## PtCu2Al in Fm-3m
DFT (PBEsol) results
remark: doubtful: the cell is unstable against strain in DFT
elastic constant C11: 167.7 GPa
elastic constant C12: 192.6 GPa
elastic constant C44: 95.03 GPa